Computed values

RuAl [Pm-3m], step along [1-10] on the (110) surface, unreconstructed, one layer high, from the vicinal (2 2 -1) surface with terraces 6.0 Å wide, second lowest-energy edge termination in PBEsol at midway chemical potentials, whose least coordinated atom is Ru with 7 neighbours, with 0.5 fewer Al atoms per period than the crystal and its terraces would have
functional: LDA on rescaled PBEsol geometries
remark: such dipoles came out smaller than the few measured ones
step dipole per period along the edge (positive values lower the work function): -0.004 D

copper [Fm-3m], step along [1-12] on the (110) surface, vicinal model: unreconstructed (5 3 -1), single-height steps, terrace width = 4.1 Å
functional: LDA on rescaled PBEsol geometries
remark: rough, as it depends on the slab's thickness; such dipoles came out smaller than the few measured ones
step dipole per period along the edge (positive values lower the work function): 0.015 D

moly disilicide, step along [3-31] on the (110) surface, C11b structure, unreconstructed, one layer high, from the vicinal (5 4 -3) surface with terraces 10.2 Å wide
functional: r2SCAN+rVV10 on rescaled PBEsol geometries
remark: such dipoles came out smaller than the few measured ones
step dipole per period along the edge (positive values lower the work function): -0.011 D

wolfram [Im-3m], step along [1-11] on the (110) surface, vicinal model: unreconstructed (6 5 -1), single-height steps, terrace width = 14.2 Å
functional: GGA-PBEsol
remark: such dipoles came out smaller than the few measured ones
step dipole per period along the edge (positive values lower the work function): 0.152 D

nickel disilicide, open step along [11-2] on the (111) surface, fluorite structure, unreconstructed, terrace ending in a whole Si-Ni-Si layer, one layer high, from the vicinal (021) surface with terraces 3.8 Å wide, third lowest-energy edge termination in PBEsol at midway chemical potentials, whose least coordinated atom is Si with 4 neighbours, stoichiometric
functional: GGA-PBEsol
remark: such dipoles came out smaller than the few measured ones
step dipole per period along the edge (positive values lower the work function): -0.268 D

tungsten silicide, step along [1-10] on the (110) surface, C11b structure, unreconstructed, one layer high, from the vicinal (1 1 -1) surface with terraces 7.8 Å wide, third lowest-energy edge termination in PBEsol at midway chemical potentials, whose least coordinated atom is W with 5 neighbours, with 1 fewer Si atom per period than the crystal and its terraces would have
functional: GGA-PBEsol
remark: such dipoles came out smaller than the few measured ones
step dipole per period along the edge (positive values lower the work function): 0.392 D

nickel monoaluminide [Pm-3m], step along [011] on the Al-ended (100) surface, unreconstructed, one layer high, from the vicinal (3 -1 1) surface with terraces 6.1 Å wide, third lowest-energy edge termination in PBEsol at midway chemical potentials, whose least coordinated atom is Al with 4 neighbours, with 1 more Al atom per period than the crystal and its terraces would have
functional: RPBE on rescaled PBEsol geometries
remark: such dipoles came out smaller than the few measured ones
step dipole per period along the edge (positive values lower the work function): -0.312 D

iridium [Fm-3m], A step (close-packed, with a square microfacet) on the (111) surface, vicinal model: unreconstructed (223), single-height steps, terrace width = 11.0 Å
functional: GGA-PBEsol
remark: such dipoles came out smaller than the few measured ones
step dipole per period along the edge (positive values lower the work function): 0.143 D

titanium(III) nitride [Fm-3m], A step (close-packed, with a square microfacet) on the N-ended (111) surface, unreconstructed monolayer-high step on vicinal (113) with 4.3 Å wide terraces, second most favorable edge termination in PBEsol at the midpoint of the chemical potential range, 3-fold Ti as its least coordinated atom, N-deficient by 1.3 atoms per step repeat compared with bulk plus terraces
functional: RPBE on rescaled PBEsol geometries
remark: such dipoles came out smaller than the few measured ones
step dipole per period along the edge (positive values lower the work function): 1.449 D

Al3Sc, open step along [11-2] on the (111) surface, L12 structure, unreconstructed, one layer high, from the vicinal (243) surface with terraces 8.6 Å wide, second lowest-energy edge termination in PBEsol at midway chemical potentials, whose least coordinated atom is Al with 6 neighbours, with 0.33 fewer Sc atoms per period than the crystal and its terraces would have
functional: RPBE on rescaled PBEsol geometries
remark: such dipoles came out smaller than the few measured ones
step dipole per period along the edge (positive values lower the work function): -0.038 D

Al [Fm-3m], B step (close-packed, with a triangular microfacet) on the (111) surface, unreconstructed, one layer high, from the vicinal (331) surface with terraces 5.7 Å wide
functional: r2SCAN+rVV10 on rescaled PBEsol geometries
remark: rough, as it depends on the slab's thickness; such dipoles came out smaller than the few measured ones
step dipole per period along the edge (positive values lower the work function): 0.024 D

cobalt disilicide, A step (close-packed, with a square microfacet) on the (111) surface, CaF2-type, no reconstruction, vicinal (113) with 5.4 Å wide terraces ending in a complete Si-Co-Si trilayer, step one trilayer high, lowest-energy edge (PBEsol, mid-range μ), minimum edge CN = 5 on Si, +1 Si per period vs. bulk plus terraces
functional: r2SCAN+rVV10 on rescaled PBEsol geometries
remark: such dipoles came out smaller than the few measured ones
step dipole per period along the edge (positive values lower the work function): 0.294 D